hybrid DFT (HSE06) gives NaLiZrSe₃ (space group C2/m, #12) (remark: doubtful: it includes the strain energy of another functional's geometry) an alloy formation enthalpy from the C2/m parent compounds Na₂ZrSe₃ and Li₂ZrSe₃ of 4.290 meV per atom.
rMS-RPBEl gives TiCd₂ (space group P6/mmm, #191) a cell volume per atom of 19.9 Å^3/atom.